Simulation summary

Within RPBE//rev-vdW-DF2, H$_{2}$(ads) → 2 H(ads) on Mo(321) with 16.2 preadsorbed Si atoms per nm² (1.11 nm² of surface per periodic cell) (remark: it binds differently on the clean surface) is found to have a transition-state energy relative to that on the clean surface, both referenced to the gas phase of 1.06 eV.

the reaction chd* → cyclo[CH2CHCHCHCHCH]* + H* on Ru(0001) precovered with 9.8 O per nm² (1.02 nm² cell, chd: 1,3-cyclohexadiene) was studied in RPBE//rev-vdW-DF2, where its transition-state energy relative to that on the clean surface, both referenced to the gas phase equals 1.76 eV.

the reaction Rh(C2H4)2(Cp)* + O* → Rh(cyclo[CCHCHCHCH])(C2H4)2* + OH* on Rh(111) precovered with 10.2 O per nm² (1.57 nm² of surface per periodic cell) was studied in optB88-vdW//rev-vdW-DF2 (remark: the same calculation in rev-vdW-DF2 missed its lab check on clean surfaces' barriers; it binds differently on the clean surface; the clean surface's cell may differ in width), where its transition-state energy relative to that on the clean surface, both referenced to the gas phase equals 0.95 eV.